Simulation summary

adsorbate-free amorphous Al₂O₃, (dimethylamino)trimethylsilane adsorbed, 1.11 nm² cell / ωB97M-V//r²SCAN+rVV10 (remark: not checked against measurements; one patch of a glass that a learned potential made) / adsorption energy for molecular (undissociated) adsorption, negative if favorable -1.99 eV
gaseous OsCp, name: (cyclopentadienyl)osmium / B2GP-PLYP-D3(BJ)//ωB97X-D3(BJ) (remark: not checked against measurements; a ground state's spin is unsure) / vertical detachment energy (VDE) of the anion 0.75 eV
bare monoclinic HfO2(-111), N atom (in C6H18HfN3; bonded to 2 C and Hf, and to Hf of the surface; one of 2 alike) of the adsorbed product of the step Hf(NMe2)4 → Hf(NMe2)3* + NMe2*, coverage 0.76 per nm² / r²SCAN ΔSCF on r²SCAN+rVV10 geometries (remark: its lab check passed, but had no case like this; the product may have lower forms) / N 1s XPS binding energy referred to the vacuum level of the surface before adsorption and calibrated to a single measured peak 403.27 eV
the aqueous half-reaction [Ce(OH)(H2O)7]³⁺ + H⁺ + e⁻ ⇌ [Ce(H2O)8]³⁺ / PBE0-D3(BJ)/SMD//B3LYP-D4 with 12 explicit outer waters (remark: the method's mean absolute error on like measurements is 0.19 V) / E° vs SHE 2.11 V
F-terminated β-Ga₂O₃(010) (11.6 F/nm²), ligand transfer F* + Zn(C2H5)2 → C2H5* + ZnF(C2H5), which hands C2H5 to a top Ga atom (originally bonded to 3 F and 2 O), 1.37 nm² cell / HSE06-D3(BJ)//r²SCAN+rVV10 (remark: r2SCAN+rVV10 missed its lab check on barriers; no saddle was found; the barrier from the intact adsorbed state is unknown; the product has a lower form; the surface is metastable, as it has a lower form) / max_(i<j) (Ej − Ei) along the reaction path, including desorption 2.30 eV
SiO₂(101) (α-cristobalite, 4.9 single Si-OH/nm²), ordered monolayer of the silanetriol C12H25F3O3Si (O-H* + R-Si(OH)3 → O-Si(OH)2R* + H2O, R = 12,12,12-trifluorododecyl), 2.45 molecules per nm², 1 per cell / optB88-vdW on rev-vdW-DF2 geometries (remark: not checked against measurements; the silanes aren't cross-linked) / ΔE_rxn per molecule (vs uncoated surface + gas, negative if favourable) -2.13 eV
aluminium nitride, carbon–hydrogen defect pair (C_N–Hᵢ), charge 0, atom: N with 4 Al at 1.87 to 1.89 Å, 3.2 Å from the defect / HSE06 ΔSCF on r²SCAN geometries (remark: such values missed their lab check) / N 1s XPS chemical shift relative to the defect-free host -0.04 eV
an In vacancy with added 3 H near the interface of amorphous HfO2 on amorphous In3GaZn2O8, 3.2 Å into the amorphous In3GaZn2O8 from interface 1 / r2SCAN (remark: one site in one model; not checked against measurements) / E_bind (>0 if bound) with respect to 3 separate H_i at 6.3 Å inside a-In₃GaZn₂O₈, EF at the a-In₃GaZn₂O₈ mid-gap 2.41 eV / binding energy (positive if bound) relative to 3 separate atoms of interstitial H 6.3 Å into the amorphous In₃GaZn₂O₈, Fermi level at the CBM of amorphous In₃GaZn₂O₈ 2.78 eV
germanium, substitutional tin dopant (SnGe), at the measured lattice, charge 0, atom: Ge with 3 Ge at 2.44 Å and 1 Sn at 2.58 Å, 2.6 Å from the defect / r2SCAN / ground-state Bader charge of Ge -0.10 e / change in Ge Bader charge relative to the perfect crystal -0.10 e
IrFCl₃ → IrCl₃ + F (gas phase) / ωB97M-V//ωB97X-D3(BJ) (remark: not checked against measurements) / bond dissociation energy at 0 K 3.05 eV
fluorite-type scandium(II) hydride [Fm-3m], r2SCAN structure / r2SCAN / G/A (ballistic) across (001) 0.543 ×10¹⁵ S/m² / G/A (ballistic) across (110) 0.587 ×10¹⁵ S/m² / G/A (ballistic) across (111) 0.621 ×10¹⁵ S/m²
reactant complex of the gas-phase protolysis Rh(acac)(cod) + N2H4 → Rh(NH2NH)(cod) + Hacac, singlet; Hacac: acetylacetone (enol), acac: acetylacetonate, cod: 1,5-cyclooctadiene / ωB97X-D3(BJ) / entropy with respect to the infinitely separated reactants (298 K, 1 bar) -146.5 J/(mol K) / overall charge on the first reactant's atoms by Hirshfeld (stockholder) partitioning 0.06 e